First-principles data

r²SCAN ΔSCF on r²SCAN+rVV10 geometries gives an N atom (bonded to 2 C and Hf, and to Hf of the surface) of intact adsorbed HfCp(NMe2)3 on amorphous HfO2 with a surface OH density of 6.7 nm⁻² (surface coverage 0.84 nm⁻²) (remark: its lab check passed, but had no case like this; one small patch, and a learned potential made the glass; at best metastable, as a reacted form is lower; a bond of the surface opens) a core-level N 1s binding energy (from the vacuum level of the adsorbate-free surface, calibrated to one measured line) of 402.74 eV.
r²SCAN-D4//ωB97X-D3(BJ) gives the gas-phase dissociation B(CH2Ph)Cl2 → B(CH2Ph)Cl + Cl (remark: not checked against measurements) a bond dissociation energy at 0 K of 5.08 eV.
r2SCAN predicts that an O atom (bonded to 1 Ga and 2 Zn; 3.77 Å from the defect) at an O vacancy holding one H (charge +1; as H on metal; the missing O was bonded to 2 In and 1 Zn; nearest metals In at 2.1 Å, In at 2.1 Å, Zn at 2.7 Å, Zn at 3.6 Å and Zn at 3.6 Å) in amorphous InGaZnO4 of low density (5.53 g/cm³) (remark: not checked against measurements; a learned potential made the glass; without the cell's charged background, about 0.2 eV higher per unit of positive charge; with the core hole its sign may differ) has an initial-state O 1s binding-energy shift (relative to its element's mean in the defect-free film) of 0.24 eV and an initial-state O 1s binding-energy shift (relative to the same atom without the defect) of 0.27 eV.
HSE06 predicts that La on Ti's site in a stack of orthorhombic Hf0.5Zr0.5O2 between TiN(111) electrodes with 5.6 more O per nm² (in the electrode's outer plane at interface 1, at a site bonded to 3 N + 3 O, 6.3×10¹³ per cm²) (remark: one site in one model; run without spin; only its sign was checked against measurements) has a shift of the electron barrier (positive if the effective work function rises) of 0.16 eV.
HSE06 gives V_O + N near the interface of a-HfO2 on a-In3GaZn2O8 (z = 0.1 Å into amorphous HfO2, with z = 0 at interface 1) (remark: one site in one model; includes a wider rearrangement of the stack; this method missed its lab check) a transition level above valence band of amorphous In3GaZn2O8 (+4/+1) of 1.60 eV.
HSE06 predicts that Ti incorporated on the Si sublattice neighboring a H interstitial defect in beta-silicon nitride (charge 0, spin 1/2, about Cs symmetry, nucleus: Si with 4 N at 1.73 to 1.74 Å, 4.64 Å from the atom with the most spin) (remark: the isotropic part lacks core polarization) has an isotropic ²⁹Si hyperfine coupling a of -4.28 MHz and an axial ²⁹Si hyperfine coupling b (A∥ = a + 2b) of -0.39 MHz.
HSE06 on r²SCAN+rVV10 geometries predicts that a free-standing (110) film of 4 cation layers cut from rutile (P42/mnm) TiO2 (2×1 cell, with 2 × (O replaced by NH) on each face per 38 Å² cell) (remark: not checked against measurements; sensitive to the arrangement of H) has a magnitude of the difference between its faces' vacuum levels of 0.00 eV and a change in ionisation energy from the bare film (from the bulk band edge, mean of both faces) of -1.71 eV.
PBEsol gives LaCuAl3 (I4mm) (r2SCAN-optimized geometry) a product ρλ of resistivity and mean free path (constant mean free path, along a) of 18.7 ×10⁻¹⁶ Ω m², a product ρλ of resistivity and mean free path (constant mean free path, along c) of 24.3 ×10⁻¹⁶ Ω m² and a product ρλ of resistivity and mean free path (constant mean free path, from the conductivity's mean over directions) of 20.3 ×10⁻¹⁶ Ω m².
optB88-vdW//rev-vdW-DF2 gives the reaction AlH* → Al* + H* on Al-terminated θ-CuAl2(001) (remark: the same calculation in rev-vdW-DF2 missed its lab check) an activation barrier from the adsorbed reactant of 0.43 eV.
RPBE//rev-vdW-DF2 predicts that the reaction SiI* + H* → HI* + Si* on Si-terminated TiSi(210) (axes b < c < a) (remark: not checked against measurements) has a reaction energy (each species adsorbed separately) of 0.76 eV.
r2SCAN gives LuPdAl (P-62m) (remark: not checked against measurements; the lattice has imaginary phonons at 295 K in one or more functionals) a share of the Fermi surface area (open sheets) of 77 %, a share of the Fermi surface area (closed hole pockets) of 16 % and a share of the Fermi surface area (closed electron pockets) of 6 %.
PBEsol (partly with r²SCAN force constants) + T-matrix and Boltzmann transport gives C on O's site in α-Ga2O3 (R-3c) (charge +4, C relaxed off the site, like an interstitial beside a vacancy, no free-carrier scattering, 1e20 defects/cm³, 300 K, relaxation-time approximation) (remark: the same calculation in r2SCAN missed its lab check on dopants that give free carriers; the defect's scattering is probably a little low) a phonon frequency (below which 50% of the heat is carried) of 2.1 THz and a phonon mean free path (below which 50% of the heat is carried) of 39 nm.
PBEsol predicts that randomly placed Rh vacancies in RhAl (Pm-3m) (6.1 per 100 lattice sites, or 12% of the Rh sites) has a density of 7.53 g/cm³ and a volume change from the perfect crystal with as many sites (uncertain by 0.5 points or more) of -1.4 %.
PBEsol predicts that calcium-doped cubic rocksalt Al0.67Sc0.33N (6.25% of cation sites) with a compensating nitrogen deficiency of 2.08% of the N sites (fully relaxed, single Al29Sc16Ca3N47 SQS) (remark: not checked against measurements) has a lattice constant a of 4.267 Å.
LAK on r²SCAN geometries gives a Zn atom (bonded to 5 O; 3.33 Å from the defect) at interstitial H (charge -1; as H on metal; nearest metals Ga at 1.6 Å, Zn at 2.0 Å, In at 2.7 Å, Zn at 3.0 Å and Zn at 3.3 Å) in amorphous 4:2:3 indium-gallium-zinc oxide (remark: such values missed their lab check; a learned potential made the glass; usually not the lowest form at this charge) a quadrupole coupling C_Q of ⁶⁷Zn of -22.8 MHz.
HSE06 on r²SCAN geometries gives an O atom (bonded to 3 Ga; 2.81 Å from the defect) at an O vacancy holding one H (charge +1; as H on metal; the missing O was bonded to 3 Ga; nearest metals Ga at 1.8 Å, Ga at 2.0 Å, Ga at 2.0 Å, Zn at 3.2 Å and Ga at 3.4 Å) in Ga-Zn-O in the amorphous phase (Ga:Zn at. ratio 5:1) (remark: such values missed their lab check; a learned potential made the glass; includes a lasting rearrangement of the glass) a quadrupole coupling C_Q of ¹⁷O of 5.38 MHz.
r²SCAN+rVV10 gives the reaction O-H* + Mo(PhEt)2 → O-Mo(PhEt)(PhEt·H)* (Mo(PhEt)2 = bis(ethylbenzene)molybdenum) at a full inhibitor layer of ethanol (bound by EtOH + OH* → C2H5O* + H2O; 5.4 per nm²), less one molecule per cell, on OH-terminated amorphous Al2O3 (7.2 OH nm⁻²) (1.11 nm² supercell) (remark: not checked against measurements; a spectator ligand has slipped on or left its metal; one patch of a glass that a learned potential made; the slab has a lower form) a reaction energy (from the separated reactants to the adsorbed products) of 1.26 eV.
RPBE predicts that Al self-diffusion along the Σ5 (210)[001] symmetric tilt grain boundary in fcc Al (remark: the same calculation in r2SCAN missed its lab check) has an activation energy including any defect formation (along [001]) of 0.49 eV and an activation energy including any defect formation (along [1-20]) of 0.64 eV.
r²SCAN+rVV10 predicts that the band of the O-H stretch of weakly hydrogen-bonded OH bonded to Si (the lower in wavenumber of 2 such; one mode per cell) at the reacting site after the step Hf-O-H* + ZrCl4 → Hf-O-ZrCl3* + HCl (earlier: HfCl4 binds at O-H and loses Cl as HCl, then H2O replaces the grafted group's Cl with OH, releasing HCl (three times)) on hydroxylated α-cristobalite SiO2(101) (single silanols, 4.9 OH/nm²) (cell area 1.6 nm²) (remark: such values missed their lab check in r2SCAN+rVV10; the product may have lower forms; rough for a hydrogen-bonded group) has an anharmonic wavenumber (Morse estimate) of 3424 cm-1.
r2SCAN predicts that an H on metal at an O vacancy holding one H (charge +1) in In-Ga-O in the amorphous phase (In:Ga at. ratio 2:1) (remark: such values missed their lab check, which had only other elements; a learned potential made the glass; some sites include a lasting rearrangement of the glass) has a size of the quadrupole coupling C_Q of ²H (mean over 5 sites) of 0.055 MHz, a size of the quadrupole coupling C_Q of ²H (lowest of 5 sites) of 0.036 MHz, a size of the quadrupole coupling C_Q of ²H (highest of 5 sites) of 0.072 MHz and a scatter (1σ) of the size of the quadrupole coupling C_Q of ²H (over 5 sites) of 0.015 MHz.
r²SCAN+rVV10 gives anatase TiO2 with 1 Sc for Ti and 1 P for Ti in 8 formula units (lowest arrangement found, stress-free, space group Cm, the ideal anatase cell's axes a ≤ b) (remark: not checked against measurements; includes local shifts around the defects) a mean polar displacement of Ti along a of 0.000 Å, a mean polar displacement of Ti along b of 0.029 Å, a mean polar displacement of Ti along c of 0.019 Å and an ionic polarization from formal charges of 13.3 μC/cm².
LAK on r²SCAN geometries predicts that an O atom (bonded to 3 Ga; 3.69 Å from the defect) at interstitial H (charge -1; as a hydroxyl; nearest metals Ga at 2.5 Å, In at 2.6 Å, Ga at 2.7 Å, Ga at 3.0 Å and Ga at 3.1 Å) in amorphous In-Ga oxide (In:Ga = 1:5) (remark: such values missed their lab check; a learned potential made the glass; metals trap two of the electrons, and in HSE06 such forms are almost never as stable as charge +1) has a quadrupole coupling C_Q of ¹⁷O of 4.49 MHz.
scalar-relativistic CCSD(T) gives a pair of neutral Mg and Lu atoms in vacuum (lowest electronic state found, relative to the separated-atom limit) (remark: not checked against measurements) an interaction energy (2 Å apart) of 3.953 eV, an interaction energy (2.2 Å apart) of 2.277 eV, an interaction energy (2.4 Å apart) of 1.158 eV, an interaction energy (2.6 Å apart) of 0.357 eV, an interaction energy (2.8 Å apart) of -0.066 eV and an interaction energy (3 Å apart) of -0.250 eV.
rev-vdW-DF2 predicts that SiCl2SiCl3 adsorbed on Si-terminated CoSi2(111) precovered with 2.0 Co(Cp) per nm² (surface cell area 1.49 nm²) has a shortest bond from adsorbate Si to surface Co of 2.22 Å, a shortest bond from adsorbate Si to surface Si of 2.83 Å, a longest Cl-Si bond length within the adsorbate of 2.17 Å and a Si-Si bond length within the adsorbate of 2.40 Å.
optB88-vdW//rev-vdW-DF2 predicts that an adlayer of NH on Al/Sc-terminated Al3Sc(111) (1.16 nm² cell) (remark: not checked against measurements; lies above a mixture of thinner and denser layers in rev-vdW-DF2) has a mean formation energy per adsorbate (8.6 per nm², against NH3(g) and H2(g)) of -1.29 eV and a mean formation energy per adsorbate (12.1 per nm², against NH3(g) and H2(g)) of -1.20 eV.
r2SCAN predicts that Ru self-diffusion along the coincidence interface of Ru(0001) with TiN(001) (16:11 supercell match, relative rotation 4.3°, with the strain (3.1% and -0.2%) applied to TiN) (remark: this method missed its lab check; an idealized interface) has a formation energy of the Ru vacancy of 0.50 eV and a formation energy of the Ru self-interstitial of 3.86 eV.
optB88-vdW//rev-vdW-DF2 predicts that the elementary step CH3C(CH3)N* + O* → CH3C(CH2)N* + OH* on Mo(321) (remark: the same calculation in rev-vdW-DF2 missed its lab check) has an activation barrier from the separately adsorbed reactants of 1.26 eV.
ωB97M-V//PBE0-D3(BJ) gives the gas-phase reaction Pt(acac)2 + HF → PtF(acac) + Hacac (acac: acetylacetonato) (remark: not checked against measurements) a reaction enthalpy at 298 K of 190.7 kJ/mol, a Gibbs energy of reaction at 298 K and 1 bar of 166 kJ/mol, a Gibbs energy of reaction at 500 K and 1 bar of 148 kJ/mol and a Gibbs energy of reaction at 700 K and 1 bar of 130 kJ/mol.
r²SCAN-D4//ωB97X-D3(BJ) predicts that gas-phase SiCl3(NCO) fragmentation yielding SiCl3 and NCO (remark: not checked against measurements) has a bond dissociation energy at 0 K of 4.83 eV.
PBEsol at r²SCAN's lattice gives a H interstitial defect neighboring a H interstitial defect in C (carbon) (Fd-3m) (charge 0, C3v symmetry, local vibrational mode: the 2nd highest of 3, shared by the defect's H and H) a harmonic wavenumber of 3491 cm-1.
HSE06 predicts that H on C's site in 3C-SiC (F-43m) (charge +3) (remark: from a small supercell, whose images affect the defect strongly; rough, as an atom is too loosely held to be harmonic) has an on-site force constant of H (softest direction) of 1.7 eV/Å², an on-site force constant of H (intermediate direction) of 1.7 eV/Å² and an on-site force constant of H (stiffest direction) of 2.8 eV/Å².
r²SCAN+rVV10 predicts that the reaction Si-CH3 + HCl → Si-Cl + CH4 of one molecule with one Si-CH3 bond in hydrogenated amorphous silicon carbide (a-SiC:H, 42 at.% H, Si40C44H60 cell) (at one 1.89 Å bond picked as typical, with the attacked Si bonded to 4 C, and the leaving C to 3 H and 1 Si at angles of 111°, 111° and 112° to the bond, at the transition state) (remark: the glass is a bond-switching model) has an imaginary wavenumber with the rest of the glass held still of 205 cm-1, a distance from the attacked Si to the leaving C of 2.17 Å, a distance from the attacked Si to the molecule's Cl of 3.65 Å, a distance from the molecule's Cl to the transferred H of 1.86 Å and a distance from the leaving C to the transferred H of 1.19 Å.